Q: What does r2SCAN + Kubo-Greenwood on PBEsol geometries give for silicon atoms randomly occupying aluminum lattice sites in rhodium aluminide (No. 221) (c = 2.8/100 per lattice site, or 6% relative to Al sites only, static ions, directional average) (remark: the extrapolation to zero broadening is over 20% unsure)?
A: The ρ_res is 5.9 μΩ·cm and the residual resistivity per unit defect concentration is 2.1 μΩ cm per % of sites.

Task: estimate the r2SCAN + Kubo-Greenwood on PBEsol geometries result for a random distribution of zirconium vacancies in Zr3Al (No. 221) (c = 5.8/100 per lattice site, or 8% relative to Zr sites only, static ions, directional average).
Answer: ρ_res 124 μΩ·cm and residual resistivity per unit defect concentration 21 μΩ cm per % of sites

Task: estimate the LDA + Kubo-Greenwood on PBEsol geometries result for Ti60B15N25 with an amorphous structure (melt-quenched, static structure) (remark: the same calculation in r2SCAN missed its lab check on glasses; some light atoms bonded to each other; a learned potential made the glass).
Answer: electrical resistivity in the T → 0 limit 213 μΩ·cm

Q: What does PBEsol + Kubo-Greenwood give for nickel atoms randomly occupying aluminum lattice sites in aluminium (No. 225) (N_defects/N_sites = 2.9/100, static ions, directional average)?
A: The ρ_res is 4.4 μΩ·cm and the residual resistivity per unit defect concentration is 1.5 μΩ cm per % of sites.

Task: estimate the LDA + Kubo-Greenwood on PBEsol geometries result for zirconium atoms randomly occupying molybdenum lattice sites in molybdenum (No. 229) (N_defects/N_sites = 3.0/100, static ions, directional average).
Answer: ρ_res 3.6 μΩ·cm and residual resistivity per unit defect concentration 1.2 μΩ cm per % of sites

Task: estimate the r2SCAN + Kubo-Greenwood on PBEsol geometries result for atomic site-swapping disorder in vanadium trialuminide (No. 139) (D0₂₂, LRO parameter 0.75 (1 = perfect order, 0 = random), FM starting configuration, no lattice vibrations, orientation-averaged, spin channels conducting in parallel) (remark: not checked against measurements; spin mixing could raise it; unreliable and perhaps mostly an artifact, as the method gives even the perfect crystal a sizable resistivity; the host has few or slow carriers, so it may be off severalfold; some moments ended antiparallel, which may not be the lowest order; this functional tends to overestimate metals' moments).
Answer: ρ_res 275 μΩ·cm

Task: estimate the LDA + Kubo-Greenwood on PBEsol geometries result for gallium atoms randomly occupying iridium lattice sites in iridium (No. 225) (N_defects/N_sites = 2.9/100, static ions, directional average).
Answer: ρ_res 11.4 μΩ·cm and residual resistivity per unit defect concentration 4.0 μΩ cm per % of sites